First-principles data

adsorbate-free Ir (111) facet, surface Ir atom (bonded to 9 Ir, and to F of the adsorbate; level with the adsorbate-free surface's top heavy atom; Ir-Ir 2.69 to 2.75 Å, Ir-adsorbate F 1.94 Å) beside the adsorbed product of the step WF6 → WF5* + F*, surface coverage 0.98 nm⁻² / r2SCAN on r2SCAN+rVV10 geometries (remark: the product may have lower forms) / Bader charge of Ir (ground state): 0.33 e / Bader charge of Ir (with the core hole, counting its charge): 0.14 e